DFT results

Task: estimate the r²SCAN result for Na₂Cr₂TaSe₆ (space group C2/m).
Answer: magnetic moment at the Cr site 3.03 μ_B and magnetic moment at the Ta site 0.54 μ_B